Simulation summary

Cd5S2Se2Te [Cm], (010) surface, 6.4 Å film | HSE06 hybrid DFT | mean distance to the nearest neighbour 2.558 Å | distance between the film's outermost nuclei 5.003 Å | shortest distance between two atoms 2.470 Å
MoMn2Ga [#225], (110)-oriented surface, t_film = 8.2 Å | DFT (PBEsol) | density of states within about 0.2 eV of the Fermi level 0.886 states/eV per atom | spin polarisation near the Fermi level -13.16 % | largest spin moment on one atom 2.251 μB
Pt2AuAg8 [#12], (001)-oriented surface, t_film = 12.2 Å | HSEsol (remark: doubtful: it includes the strain energy of another functional's geometry) | surface energy 1.53 J/m2
Ti6ZnBi [#200], Ge at the Bi position (Ge_Bi), 1-in-4 replacement | r2SCAN meta-GGA | substitution energy -1.37 eV
Fe3CoNi12 [Amm2] | r2SCAN meta-GGA | net magnetic moment 1.23 μB/atom
CoPTe [#31], (100)-oriented surface, t_film = 5.4 Å | r2SCAN meta-GGA | work function 4.89 eV
L12 TiAl3 [Pm-3m], (111) surface, 6.8 Å film | rev-vdW-DF2 (remark: doubtful: it includes the strain energy of another functional's geometry) | surface energy 1.23 J/m2
Ir2CoPt [#160], (11-20)-oriented surface, t_film = 5.4 Å | HISS | density of states within about 0.2 eV of the Fermi level 0.344 states/eV per atom | spin polarisation near the Fermi level 24.10 % | largest spin moment on one atom 2.438 μB
CuGaOS [#14], (001)-oriented surface, t_film = 8.8 Å | r2SCAN+SOC | electron affinity 3.78 eV
Cd3Hg2ZnSe6 [Pm], In substituting for Hg (site 2 of 2), 1 in 4 | DFT-LDA | computed gap between filled and empty levels 0.000 eV
Cr4ZnC2P [P-6m2], (11-20) surface, 5.7 Å film | MACE-MPA-0 (machine-learned potential) | surface energy 2.04 J/m2
ScIn2Al2N5 [#44], Pb at the Al position (Pb_Al), 1-in-10 replacement | DFT (PBEsol) | substitution energy 4.98 eV